Simulation summary

rev-vdW-DF2 on r²SCAN+rVV10 geometries predicts that the reaction As-Se + HCl → As-Cl + H-Se of one molecule with one As-Se bond in vitreous As2Se3 (at one 2.41 Å bond picked as typical, with the attacked As bonded to 3 Se, and the leaving Se to 2 As at an angle of 93° to the bond) (remark: barely checked against measurements; a learned potential made the glass; probably about 0.2 eV too low, to judge by coupled cluster on molecules; the highest of 2 saddles) has a transition-state energy relative to the gas-phase molecule and pristine glass of 0.76 eV.

HSE06-D3(BJ)//r²SCAN+rVV10 predicts that the etch step (*Ge)2GeBr2 + HF(g) → (*Ge)GeBr2F + *GeH (HF breaking the Ge-Ge back bond; once the site has reacted with 1 Br2) on mono-Br-terminated Ge(111), one Br per top-layer Ge (1.25 nm² cell) (remark: r2SCAN+rVV10 missed its lab check on barriers; a barrierless path may exist; a higher saddle may lie on the way; an adsorbed atom starts beneath the surface; includes the strain of a crowded layer; its electronic state is in doubt; other bonds change too; the path was followed in a higher electronic state; the saddle covers only a later part of the step) has a transition-state energy relative to the separated reactants of -0.38 eV.

PBE0-D3(BJ) on r²SCAN+rVV10 geometries predicts that the reaction Si-N + HCl → Si-Cl + H-N of one molecule with one Si-N bond in silicon-rich a-SiN:H ([H] = 13 at.%, cell composition Si52N56H16) (lowest found in a search over such bonds) (remark: barely checked against measurements; the glass is a bond-switching model; probably about 0.2 eV too low, to judge by coupled cluster on molecules; the attacked bond doesn't fully break) has a transition-state energy relative to the gas-phase molecule and pristine glass of -0.30 eV.

rev-vdW-DF2 on r²SCAN+rVV10 geometries gives the reaction Si-Si + CH3OH → Si-OCH3 + H-Si of one molecule with one Si-Si bond in hydrogenated amorphous silicon carbide (SiC:H) with 42% H (modelled as Si40C44H60) (at one 2.47 Å bond picked as typical, with the attacked Si bonded to 3 C and 1 Si, and the leaving Si to 3 C and 1 Si at angles of 94°, 119° and 126° to the bond) (remark: barely checked against measurements; the glass is a bond-switching model; probably about 0.2 eV too low, to judge by coupled cluster on molecules) a transition-state energy relative to the gas-phase molecule and pristine glass of 2.95 eV and an E_act with respect to the molecule's most favorable state next to the bond of 0.90 eV.